DFT results

At the DFT (PBE) level, Y6ScGaN8 (C2/m) (+0.5% strain applied along the [001] axis) shows a maximum first-shell bond length around yttrium of 2.477 Å and a mean ε_trans of -0.109 %.

At the r2SCAN meta-GGA level, YSc2Ga2N5 (Imm2) (-1.6% uniaxial strain along [001]) shows a maximum first-shell bond length around yttrium of 2.365 Å and a mean ε_trans of 0.368 %.

At the DFT (PBEsol) level, Y3ScSi6N8O6 (Cm) (-1% uniaxial strain along [100]) shows a maximum first-shell bond length around yttrium of 2.930 Å and a mean ε_trans of 0.233 %.

At the r2SCAN meta-GGA level, Y2HfTiO7 (Cm) (at p = 2.5 GPa) shows a maximum first-shell bond length around yttrium of 2.575 Å and a volume change of -1.810 %.

At the DFT (PBEsol) level, BaY2MnO5 (Immm) (+0.8% strain applied along the [100] axis) shows a maximum first-shell bond length around yttrium of 2.426 Å.

According to DFT (PBEsol), YScInN3 (Imm2) ((001) biaxial strain, ε = -1.6%) has a maximum first-shell bond length around yttrium of 2.364 Å and an out-of-plane strain normal to (001) of 1.036 %.

According to DFT (PBE), β-YPS (C2/m) (+1% strain applied along the [010] axis) has a maximum first-shell bond length around yttrium of 2.333 Å and a mean ε_trans of -0.323 %.

According to DFT (PBE), M'-type yttrium orthotantalate ((010) biaxial strain, ε = +2%) has a maximum first-shell bond length around yttrium of 2.540 Å and an out-of-plane strain normal to (010) of -2.141 %.

At the r2SCAN meta-GGA level, Y6ScInN8 (C2/m) (+4.5% uniaxial strain along [100]) shows a maximum first-shell bond length around yttrium of 2.492 Å and a mean ε_trans of -0.763 %.

According to DFT (PBE), YRe2SiC (Cmcm) (at p = 8 GPa) has a maximum first-shell bond length around yttrium of 2.687 Å and a volume change of -3.495 %.

According to DFT (PBEsol), YAl2N3 (Cmc21) (+2% strain applied along the [010] axis) has a maximum first-shell bond length around yttrium of 2.387 Å and a mean ε_trans of -0.686 %.

At the DFT (PBE) level, YSc4N5 (C2/m) ((010) biaxial strain, ε = -4.5%) shows a maximum first-shell bond length around yttrium of 2.334 Å and an out-of-plane strain normal to (010) of 2.460 %.

According to DFT (PBEsol), YInN2 (C2/m) (-2% strain applied along the [100] axis) has a maximum first-shell bond length around yttrium of 2.476 Å and a mean ε_trans of 0.497 %.

According to DFT (PBE), Y3TaO7 (Cmcm) ((001) biaxial strain, ε = -2%) has a maximum first-shell bond length around yttrium of 2.559 Å and an out-of-plane strain normal to (001) of 1.473 %.

According to DFT (PBEsol), YScTa2O8 (P2) (+0.8% uniaxial strain along [010]) has a maximum first-shell bond length around yttrium of 2.326 Å and a mean ε_trans of -0.173 %.

According to DFT (PBEsol), La4YLuO9 (Cm) (+1% biaxial strain in the (100) plane) has a maximum first-shell bond length around yttrium of 2.244 Å and an out-of-plane strain normal to (100) of -1.085 %.